We ran TPSS on the (001) surface of BiS2 (C2/m) (13.2 Å film) and found that its electron affinity is 3.66 eV. We ran r2SCAN on the (110) face of tetragonal ordered PbS0.8Se0.2 (I4/mmm, No. 139) (11.8 Å film) and found that its electron affinity is 3.11 eV. When the (10-10) face of trigonal Ca2 F6 Pb1 (P-3m1, No. 164) (13.9 Å film) is calculated with PBE0@PBE, the electron affinity is 1.34 eV. When the (11-20) surface of TiSiC2 (R3m) (9.5 Å film) is calculated with MS2, the electron affinity is 3.34 eV. When the (110) surface of Y2ScInN4 (P4mm) (11.9 Å film) is calculated with PBEsol, the electron affinity is 2.62 eV. When the (001) face of monoclinic Ge2 O6 Ti1 (C2, No. 5) (5.9 Å film) is calculated with HSE06, the electron affinity is 4.54 eV. When a sheet of Hf3S4Se2 (Cm) (2 layers) is calculated with PBE0@PBE, the electron affinity is 4.48 eV. When the (110) surface of LiCuO (I4/mmm) (18.1 Å film) is calculated with RPBE, the electron affinity is 2.21 eV. When the (010) surface of Si3Ge (Imm2) (12.9 Å film, hydrogen-capped) is calculated with LDA, the electron affinity is 4.04 eV. When the (111) face of diamond-cubic germanium (13.3 Å film, hydrogen-capped) is calculated with r2SCAN, the electron affinity is 4.07 eV. When the (100) face of tetragonal ordered K0.4Na0.6Cl (I4/mmm, No. 139) (6.3 Å film) is calculated with r2SCAN, the electron affinity is 1.31 eV. We ran r2SCAN+rVV10 on a sheet of GeBiSbTe4 (R3m) (2 layers) (remark: doubtful) and found that its electron affinity is 5.23 eV. We ran PBE on an isolated sheet of orthorhombic diantimony trisulfide (Sb2S3) (Pnma, No. 62) (2 layers) and found that its electron affinity is 4.33 eV. We ran HSE06@PBE on a sheet of α-PbO (P4/nmm) (2 layers) and found that its electron affinity is 2.16 eV. When the (10-10) face of wurtzite aluminium antimonide (P63mc, No. 186) (3.8 Å film) is calculated with AM05, the electron affinity is 3.11 eV. Measurements on AlSb (zincblende, F-43m) find an electron affinity of 3.65 eV. We ran r2SCAN on an isolated sheet of orthorhombic diantimony triselenide (Sb2Se3) (Pnma, No. 62) (1 layer) and found that its electron affinity is 4.29 eV. Measurements on Sb2Se3 (Pnma) find an electron affinity of 4.15 eV. When the (11-20) surface of MgRuN2 (R3m) (9.8 Å film) is calculated with PBE, the electron affinity is 3.70 eV. We ran r2SCAN on Cd substituting for Ga in a sheet of InGa2Al3Te6 (1 in 6) (remark: doubtful) and found that its electron affinity is 4.80 eV. When an isolated sheet of Bi1 Ga2 Sb1 Te6 is calculated with AM05 (remark: doubtful), the electron affinity is 4.27 eV. We ran PBEsol on the (11-20) surface of GaBAsSb (R3m) (3.8 Å film) and found that its electron affinity is 4.08 eV. When the (11-20) surface of wurtzite AlP (P63mc) (11.6 Å film) is calculated with PBE+D3, the electron affinity is 3.80 eV. We ran HSE06 on an isolated sheet of rhombohedral Ge1 S1 Sb2 Te3 (R3m, No. 160) (1 layer) (remark: doubtful) and found that its electron affinity is 5.10 eV. We ran HSE06 on a neutral Se-on-S antisite (site 3 of 4) in a sheet of HfSn2S4Se2 (27-atom cell) (remark: doubtful) and found that its electron affinity is 5.39 eV. We ran r2SCAN on substitutional silicon (Si_{P}) in a sheet of elemental phosphorus (P) (1 in 32) and found that its electron affinity is 4.78 eV.